Calculated properties

compound  case  theory  remark  Cl-Ti bond distance [angstrom]  height above the topmost non-hydrogen atom of the adsorbate-free surface [angstrom]
bare AlN(10-10)  Cl atom (in Cl3Ti; bonded to Ti) of the adsorbed product of the step TiCl4 → TiCl3* + Cl*, coverage 1.08 per nm²  r²SCAN+rVV10  the product may have lower forms  2.24  3.6